First-principles data

- pristine Ru(0001), reaction MeSH → CH3S* + H* (MeSH = methanethiol), slab cell with a surface area of 1.01 nm²: rev-vdW-DF2//r2SCAN+rVV10 (remark: not checked against measurements) reaction energy before product desorption, relative to the separated reactants -2.89 eV